Calculated properties

TASK run on F3InZn (P6_3/mmc) finished: calculated energy difference ΔEg between the smallest direct and fundamental band gaps in TASK = 0.00 eV
TASK run on InSiPSe (R3m) finished: calculated energy difference ΔEg between the smallest direct and fundamental band gaps in TASK = 0.72 eV
TASK run on Al2P4Rb2Ti (P4_2/mcm) finished: calculated energy difference ΔEg between the smallest direct and fundamental band gaps in TASK = 0.09 eV
TASK run on BaO3Te (R3m) finished: calculated energy difference ΔEg between the smallest direct and fundamental band gaps in TASK = 0.00 eV
TASK run on HfN8Zr5 (Cm) finished: calculated energy difference ΔEg between the smallest direct and fundamental band gaps in TASK = 0.22 eV
TASK run on Mo2O8Sn (P2_13) finished: calculated energy difference ΔEg between the smallest direct and fundamental band gaps in TASK = 0.07 eV
TASK run on AgGaHg2S4 (Pmn2_1) finished: calculated energy difference ΔEg between the smallest direct and fundamental band gaps in TASK = 0.00 eV
TASK run on B2C2LiNa (P-6m2) finished: calculated energy difference ΔEg between the smallest direct and fundamental band gaps in TASK = 0.44 eV
TASK run on SnGeO3 (R-3) finished: calculated energy difference ΔEg between the smallest direct and fundamental band gaps in TASK = 0.97 eV
TASK run on Mg2ZnBN3 (P63/mmc) finished: calculated energy difference ΔEg between the smallest direct and fundamental band gaps in TASK = 0.00 eV
TASK run on zinc blende GaP (F-43m) finished: calculated energy difference ΔEg between the smallest direct and fundamental band gaps in TASK = 0.80 eV
TASK run on BaTa2O6 (Fm-3m) finished: calculated energy difference ΔEg between the smallest direct and fundamental band gaps in TASK = 0.00 eV
TASK run on BeN2Si (P-42c) finished: calculated energy difference ΔEg between the smallest direct and fundamental band gaps in TASK = 0.00 eV
TASK run on Cd2ZnO3 (Imm2) finished: calculated energy difference ΔEg between the smallest direct and fundamental band gaps in TASK = 0.00 eV
TASK run on AlF6Na3 (R3) finished: calculated energy difference ΔEg between the smallest direct and fundamental band gaps in TASK = 0.02 eV
TASK run on AsCa2LiS4Y2 (C2/m) finished: calculated energy difference ΔEg between the smallest direct and fundamental band gaps in TASK = 0.23 eV
TASK run on ClF7H16N8Zn8 (P1) finished: calculated energy difference ΔEg between the smallest direct and fundamental band gaps in TASK = 0.00 eV
TASK run on ZnO (P42/mnm) finished: calculated energy difference ΔEg between the smallest direct and fundamental band gaps in TASK = 0.00 eV
TASK run on HfS3Sn (Pnma) finished: calculated energy difference ΔEg between the smallest direct and fundamental band gaps in TASK = 0.00 eV
TASK run on Ti2SnO6 (Pbcn) finished: calculated energy difference ΔEg between the smallest direct and fundamental band gaps in TASK = 0.14 eV
TASK run on Al16Ba8O31 (C2) finished: calculated energy difference ΔEg between the smallest direct and fundamental band gaps in TASK = 0.02 eV
TASK run on cubic O2Zn finished: calculated energy difference ΔEg between the smallest direct and fundamental band gaps in TASK = 0.16 eV
TASK run on CaSiTeO6 (P21/c) finished: calculated energy difference ΔEg between the smallest direct and fundamental band gaps in TASK = 0.00 eV
TASK run on Au2RaS4Si (I222) finished: calculated energy difference ΔEg between the smallest direct and fundamental band gaps in TASK = 0.40 eV